Simulation summary

the gas-phase ion-pair formation e⁻ + [AlMe2Cl]2 → AlMe2Cl⁺ + AlMe2Cl⁻ + e⁻ | B2GP-PLYP-D3(BJ)//ωB97X-D3(BJ) (remark: not checked against measurements) | thermochemical threshold energy at 0 K 10.50 eV
gas-phase dissociative ionization e⁻ + RuEt → Ru⁺ + C2H5 + 2 e⁻ | PBE0-D3(BJ)//ωB97X-D3(BJ) (remark: not checked against measurements; a species has a lower, rearranged form; an atom's spin-orbit lowering may be too small) | thermochemical threshold energy at 0 K 9.36 eV
gas-phase dissociative ionization e⁻ + InMe2(NH3) → InMe(NH3)⁺ + CH3 + 2 e⁻ | ωB97M-V//ωB97X-D3(BJ) (remark: not checked against measurements) | thermochemical threshold energy at 0 K 7.88 eV
the gas-phase ion-pair formation e⁻ + CrO2F2 → CrO2F⁺ + F⁻ + e⁻ | r2SCAN-D4//ωB97X-D3(BJ) (remark: not checked against measurements) | thermochemical threshold energy at 0 K 12.22 eV